{"compound": "MgCdTe2", "space_group": "I-42d", "system": "(103) surface", "method": "r²SCAN+rVV10", "surface energy [J/m²]": 0.54}